First-principles data

Calculations on KRhTe2 (space group P-3m1, No. 164) with GGA-PBEsol yield a formation enthalpy of -0.62 eV/atom. Calculations on MgCu2SiSSe3 (space group Cm) with MACE-MPA-0 (machine-learned potential) yield a frequency of the lowest Γ-point optical mode (negative values denote imaginary frequencies) of 65.86 cm⁻¹. With r²SCAN+SOC, we obtain for GaAl2Bi3 (space group Imm2, No. 44) a calculated energy gap of 0.00 eV. With r²SCAN+SOC, we obtain for Mg2Si2P3Bi (space group C2, No. 5) a formation enthalpy of -0.31 eV/atom. Calculations on VSn (space group I4/mmm) with DFT-LDA yield a mean density of states in a window of roughly ±0.2 eV centred on E_F of 0.720 states/eV per atom, an average Fermi velocity of 3.160 10⁵ m/s and a total-energy difference E − E_P6/mmm of 12.04 meV per atom. Calculations on magnesium nitride (space group P63/mmc, No. 194) ((0001) biaxial strain, ε = -0.75%) with r2SCAN meta-GGA yield an E_strain of 1.318 meV per atom and an average in-plane normal stress (+ tensile, − compressive) of -2.286 GPa. Calculations on TiRh7 (space group Fm-3m, No. 225) ((001) biaxial strain, ε = +2%) with HSEsol yield a V/N of 13.6 Å³ per atom. Calculations on BaCuAlSi2 (space group I-4m2) (-0.8% uniaxial strain along [001]) with r2SCAN meta-GGA yield a cell length a of 4.402 Å, a cell parameter along the c axis of 10.21 Å, a mass per unit volume of 4.770 g/cm³, a mean nearest-neighbor separation of 2.691 Å, a minimum first-shell coordination distance d_min of Si of 2.491 Å and a distance from Si to its farthest first-shell neighbor of 2.559 Å. Calculations on MnCuZn6 (space group P4/mmm) (-2% biaxial strain in the (001) plane) with r2SCAN meta-GGA yield a frequency of the lowest Γ-point optical mode (negative values denote imaginary frequencies) of 110.0 cm⁻¹. Calculations on Sr2AuP (space group R3m, No. 160) with GGA-PBEsol (remark: doubtful) yield a c-axis component of the lattice thermal conductivity tensor at 300 K of 0.847 W/m-K. With GGA-PBEsol, we obtain for Cs2SrZn2Se3S (space group Cm, No. 8) a V/N of 29.4 Å³ per atom. With HSE06 hybrid DFT, we obtain for EuGe2-type barium disilicide (at 4 gigapascals) (remark: doubtful) a mean density of states in a window of roughly ±0.2 eV centred on E_F of 0.226 states/eV per atom. In experiments on LaGaO3 (orthorhombic perovskite, Pnma), the band gap is 4.4 eV. With HSE06 hybrid DFT, we obtain for rhombohedral lanthanum gallate a calculated energy gap of 5.48 eV. With GGA-PBEsol, we obtain for Nb2CuSn (space group P4/mmm) (remark: without LO-TO splitting) a maximum zone-center phonon frequency (no LO-TO splitting) of 257 cm⁻¹. Calculations on Cd6Se2TeS3 (space group P1) with GGA-PBEsol yield an aggregate shear-wave velocity V_S of 1.734 km s⁻¹ and a Debye temperature from elastic wave velocities of 193.3 K. With PBEsol+DMFT, we obtain for Co2NiMgN (space group P4/mmm, No. 123) a maximum PM-phase persistent d-shell moment of 0.720 Bohr magnetons, a maximum short-time (τ = 0) d-shell moment of 1.505 Bohr magnetons and a QP mass enhancement of 2.547. With SevenNet-0 (machine-learned potential), we obtain for InAu2ZnAl (space group P3m1, No. 156) a frequency of the lowest Γ-point optical mode (negative values denote imaginary frequencies) of 32.65 cm⁻¹. With PBEsol+DMFT, we obtain for titanium monosilicide (space group P4/mmm, No. 123) a maximum PM-phase persistent d-shell moment of 0.063 Bohr magnetons, a maximum short-time (τ = 0) d-shell moment of 1.615 Bohr magnetons and a QP mass enhancement of 1.131. Calculations on WNi4 (space group I4/mmm) with PBEsol+SOC yield a magnetization M of 0.22 μB per atom. Calculations on Rb2HgSiSe4 (space group I-42m) with PET-OMat-S (machine-learned potential) yield a frequency of the lowest Γ-point optical mode (negative values denote imaginary frequencies) of 34.70 cm⁻¹. With HLE17, we obtain for SnBi4S7 (space group P-3m1, No. 164) a calculated energy gap of 1.18 eV. With r2SCAN meta-GGA, we obtain for AuAl (space group P213, No. 198) (constrained to the PdAl lattice) a mean density of states in a window of roughly ±0.2 eV centred on E_F of 0.175 states/eV per atom. With r²SCAN+D3(BJ), we obtain for Hf2WPt (space group Fm-3m) a V/N of 17.7 Å³ per atom. Calculations on K3NaC4N4 (space group Fmm2, No. 42) with vdW-DF3-opt1 yield a formation enthalpy of -0.32 eV/atom. With mBEEF, we obtain for K2ZnSiS4 (space group I-4, No. 82) a CBM effective mass of 0.46 m0. With GGA-PBEsol, we obtain for TaAgAl (space group I4mm) (on the lattice of TaPtAl) a mean density of states in a window of roughly ±0.2 eV centred on E_F of 0.453 states/eV per atom, an average Fermi velocity of 4.447 10⁵ m/s, a Drude ħω_p (rms average over x, y and z) of 4.206 eV, a basal-plane Drude plasma energy ħω_p of 4.723 eV, a c-axis Drude plasma frequency of 2.908 eV and an orientation-averaged ρλ product of 13.96 10⁻¹⁶ Ω m². With r2SCAN meta-GGA, we obtain for Mg2Sc6N (space group Fm-3m, No. 225) (remark: doubtful) a bulk resistivity at room temperature of 65.9 μΩ-cm. With GGA-PBEsol, we obtain for NaLiS (space group P4/nmm, No. 129) a bulk elastic modulus of 37 GPa. Calculations on tetraindium triselenide (space group R-3m, No. 166) with HSE06 hybrid DFT yield a V/N of 26.5 Å³ per atom. Calculations on HfTi2N2 (space group Immm, No. 71) (at 2.5 gigapascals) with HISS yield a calculated energy gap of 0.00 eV. With SG4, we obtain for Na4BaBi2 (space group R-3m, No. 166) a bulk elastic modulus of 21 GPa. With OFR2, we obtain for MoNbW2C2 (space group Pm, No. 6) a calculated energy gap of 0.00 eV.